Computed values

| Compound | Symmetry | Functional | Result |
|---|---|---|---|
| Tl2GeTeO6 | R3 | hybrid DFT (HSE06) | calculated Eg^dir 3.24 eV; calculated E_gap with SO coupling 3.04 eV; calculated minimum vertical band gap in the presence of SOC 3.13 eV |
| RbCuHgSe2 | P2/c | r2SCAN+rVV10 | calculated Eg^dir 1.57 eV; calculated E_gap with SO coupling 1.27 eV |
| KPbCl3 | Cmcm | hybrid DFT (HSE06) | calculated Eg^dir 4.33 eV; calculated E_gap with SO coupling 3.48 eV; calculated minimum vertical band gap in the presence of SOC 3.60 eV |
| MgGaBi | F-43m | hybrid DFT (HSE06) | calculated Eg^dir 0.53 eV; calculated E_gap with SO coupling 0.00 eV |
| RbRu(SO4)2 | C2/m | hybrid DFT (HSE06) | calculated Eg^dir 2.41 eV |
| K3Br2Cl | P-3m1 | hybrid DFT (HSE06) | calculated Eg^dir 5.78 eV; calculated E_gap with SO coupling 5.62 eV; calculated minimum vertical band gap in the presence of SOC 5.62 eV |
| Ba5V2O4S8 | Cmce | hybrid DFT (HSE06) | calculated Eg^dir 2.15 eV; calculated E_gap with SO coupling 2.13 eV |
| CsCoBr3 | C2/m | hybrid DFT (HSE06) | calculated Eg^dir 3.95 eV |